Computed values

We ran HSE06-D3(BJ)//r2SCAN+rVV10 on a neutral In atom on Al's site in bare (001) face of AlAs with the β-type centered (4×4) reconstruction (1.28 nm² surface cell) (remark: r2SCAN+rVV10 missed its lab check) and found that its E_seg (atomic layer 9 → 3, negative = favorable) is -0.22 eV, its ΔE_seg, 9th → 5th atomic layer (< 0 if favourable) is -0.04 eV and its segregation energy, atomic layer 9 → atomic layer 7 (negative values favor segregation) is -0.05 eV.